Calculated properties

| formula | space group | functional | theoretical band gap Eg [eV] |
|---|---|---|---|
| La3Lu2Al3O12 | Ia-3d | HSE06 | 5.1 |
| Li2SrBiI | R-3m | HSE06+D3 | 1.5 |